Simulation summary

dissociation of adsorbed SiH4 into adsorbed SiH3 and H on O-covered, Si-terminated tetragonal WSi2(112) (14.5 O nm⁻²), slab cell with a surface area of 1.24 nm²; harmonic transition-state theory on optB88-vdW//rev-vdW-DF2 (remark: the same calculation in rev-vdW-DF2 missed its lab check on clean surfaces' barriers; the layer has a lower arrangement that the search missed; the barrier may be too high, as the path starts above the reactants' lowest state; the surface itself rearranges; the layer rearranges into a higher form than its reference, and a lower one may exist; may include a further rebuilding of the surface); log10 γ (reaction probability per gas-phase collision with the surface, no blocking by the layer, 300 °C) -20.3
clean InN (10-10) facet, reaction In(CH3)3(g) → In(CH3)2* + CH3* (dissociative adsorption; In(CH3)2 goes to the N atom and CH3 to the In atom) at two top atoms that face each other across a trough (bare In and bare N), in-plane supercell area 1.61 nm²; r2SCAN+rVV10; zero-point vibrational energy (ZPVE) correction to the adsorption energy of the reactant before it reacts 0.00 eV; zero-point vibrational contribution to the energy of reaction, with the separated reactants as the zero of energy and the product as the final state 0.02 eV
Al2O3 (amorphous, bare surface), surface O atom (bonded to 2 Al, and to Si of the adsorbate; 0.1 Å above the adsorbate-free surface's top heavy atom) beside reacted SiH2Cl2 (split into ClH2Si (on O) and Cl (on Al)), surface coverage 0.90 nm⁻²; r2SCAN+rVV10 (remark: one small patch, and a learned potential made the glass; other products may be lower); distance from O to its nearest bonded Al neighbour 1.83 Å; longest O–Al bond length 1.98 Å; O–Si(ads) bond length 1.66 Å
O dangling bond with two Hf back bonds close to the interface of amorphous HfO2 on monolayer WS2, 1.5 Å into the amorphous HfO2 from interface 2, total charge 0, reaction: O-H → bare O + H on a nearby anion; HSE06+D3(BJ) (remark: one path at one site in one model; not checked against measurements); activation barrier in the forward direction 0.51 eV; activation energy for the reverse reaction, E_a,r 0.19 eV; reaction energy, ΔE 0.32 eV
SiO2(101) (α-cristobalite, 4.9 single silanols/nm²), band of the Si-O stretch of O bonded to Hf and Si (mixed with the Hf-O stretch of O bonded to Hf and Si; one mode per cell) at the reacting site before the step O-Hf(NEtMe)(OH)2* + H2O → O-Hf(OH)3* + HNEtMe (earlier: Hf(NEtMe)4 binds at O-H and loses NEtMe as HNEtMe, then H2O replaces the grafted group's NEtMe with OH, releasing HNEtMe (twice)), 1.6 nm² per periodic cell; rev-vdW-DF2 (remark: not checked against measurements); out-of-plane IR intensity per cell 290 km/mol
protonolysis reaction TaBr5(g) + PH3(g) → Ta(PH2)Br4(g) + HBr(g); CCSD(T)//ωB97X-D3(BJ) (remark: the same calculation in ωB97M-V missed its lab check on activation energies; its basis overbinds saddles with such heavy atoms, so the barrier is probably too low); activation enthalpy at 298 K relative to the separated reactants on the singlet surface 80.7 kJ/mol
EtOH adsorbed on bare Nb(110), coverage 0.81 per nm², intact; r2SCAN+rVV10 (remark: this method missed its lab check; at best metastable, as a reacted form is lower in r2SCAN+rVV10); binding energy to the surface (negative if bound) -1.16 eV
cubic CoAl (space group Pm-3m), cleavage fracture on (211) planes, stepped fracture surface, lateral cell size 4.88 Å by 7.98 Å; r2SCAN+rVV10 on r2SCAN geometries (remark: not checked against measurements); relaxed work of separation W_sep for the lowest-energy structure found with r2SCAN (both surfaces combined) 6.26 J/m^2